{"compound": "gamma-Si3N4", "system": "Rh_Si defect (4-fold site), 4.17% Rh", "method": "GGA-PBEsol", "total spin moment m_s of the cell [μB]": 1, "highest spin moment of any atom [μB]": 0.433}
{"compound": "Cd2HgSeTe2", "space_group": "P3m1", "system": "v_Hg⁰ defect (site 1 of 2), 36-atom cell", "method": "r²SCAN", "remark": "doubtful", "total spin moment m_s of the cell [μB]": 0.267, "highest spin moment of any atom [μB]": 0.055}
{"compound": "Ga2AlB5N8", "space_group": "Pm", "system": "Li_i⁰ defect, 32-atom cell", "method": "BEEF-vdW", "total spin moment m_s of the cell [μB]": 1.001, "highest spin moment of any atom [μB]": 0.089}
{"compound": "LiNbO3-type ZnGeO3", "space_group": "R3c", "system": "Cu_Zn defect, 1 in 8", "method": "mTASK", "total spin moment m_s of the cell [μB]": 1, "highest spin moment of any atom [μB]": 0.699}
{"compound": "Hf2WIrO8", "space_group": "Cmmm", "system": "v_Hf⁰ defect, 24-atom cell", "method": "BLYP", "total spin moment m_s of the cell [μB]": 1.996, "highest spin moment of any atom [μB]": 0.903}
{"compound": "MgCdZn4S6", "space_group": "P3m1", "system": "neutral Zn vacancy (site 2 of 4), 36-atom cell", "method": "r²SCAN", "remark": "doubtful: the moment doesn't fit the electron count, so bands are partly filled on this k-mesh", "total spin moment m_s of the cell [μB]": 1.75, "highest spin moment of any atom [μB]": 0.334}
{"compound": "S", "space_group": "P3_2", "system": "Co_S defect (site 2 of 2), 1 in 27", "method": "GGA-PBEsol", "total spin moment m_s of the cell [μB]": 3, "highest spin moment of any atom [μB]": 2.116}
{"compound": "K2ScTlI6", "space_group": "R3", "system": "Ba_K defect (site 1 of 2), 1 in 8", "method": "DFT-LDA", "total spin moment m_s of the cell [μB]": 0.974, "highest spin moment of any atom [μB]": 0.205}
{"compound": "CsCuCdSe2", "space_group": "Cmme", "system": "I substituting for Se, 1 in 12", "method": "PBEsol+D3", "remark": "doubtful: the moment doesn't fit the electron count, so bands are partly filled on this k-mesh", "total spin moment m_s of the cell [μB]": 0.666, "highest spin moment of any atom [μB]": 0.119}
{"compound": "NbMn2S6", "system": "O_S defect (next to 1 Mn and 2 Nb) in a sheet, 1 in 18", "method": "r²SCAN", "remark": "doubtful", "total spin moment m_s of the cell [μB]": 15.01}
{"compound": "ordered GaP0.25As0.5Sb0.25", "space_group": "Pm", "system": "v_Sb⁰ defect, 32-atom cell", "method": "DFT-LDA", "remark": "doubtful", "total spin moment m_s of the cell [μB]": 0.323, "highest spin moment of any atom [μB]": 0.096}
{"compound": "ordered MgZr0.5Ti0.5O3", "space_group": "P4mm", "system": "vanadium substitutional on Ti, 1 in 4", "method": "PBEsol+SOC", "total spin moment m_s of the cell [μB]": 1, "highest spin moment of any atom [μB]": 0.916, "largest magnitude of the atomic orbital moment μ_L [μB]": 0.026}